Calculated properties

| Crystal | Space group | Case | Method | Result |
|---|---|---|---|---|
| orthorhombic SrCu2O3(100) | Cmmm | 4.0 Å slab | PBE | density of states within about 0.2 eV of the Fermi energy 0.597 states/eV per atom |
| monoclinic HfTaS2Se2 | Pm | - | optB88-vdW | density of states within about 0.2 eV of the Fermi energy 0.370 states/eV per atom |
| TaNb3N4 | P-6m2 | - | r2SCAN | density of states within about 0.2 eV of the Fermi energy 0.171 states/eV per atom |
| Ag3O4 | P21/c | (010) surface, 4.6 Å film | PBE | density of states within about 0.2 eV of the Fermi energy 0.832 states/eV per atom |
| trigonal Ti3NbAl2C2(11-20) | P3m1 | 6.1 Å slab | PBE | density of states within about 0.2 eV of the Fermi energy 0.660 states/eV per atom |
| corundum-type V2O3 | R-3c | (0001) surface, 4.8 Å film | PBE | density of states within about 0.2 eV of the Fermi energy 0.651 states/eV per atom; spin polarisation near the Fermi level 97.19 %; maximum local spin moment 1.898 μ_B |
| FeB-type YPt | Pnma | (010) surface, 4.5 Å film | PW91 | density of states within about 0.2 eV of the Fermi energy 0.604 states/eV per atom |
| Ti3NbN4 | R-3m | - | LDA | density of states within about 0.2 eV of the Fermi energy 0.422 states/eV per atom |